Computed values

Crystal  System  Theory  Remark  +1/-1 trap level above the In₀.₅Ga₀.₅As valence band edge [eV]
As-vacancy defect near the interface of pseudomorphically strained In₀.₅Ga₀.₅As on InP(001)  in the In₀.₅Ga₀.₅As, 6.6 Å away from interface 1, site bonded to 2 gallium and 2 indium atoms  TASK  one site in one model; not converged with the cell's size; the same calculation in HSE06 missed its lab check  0.68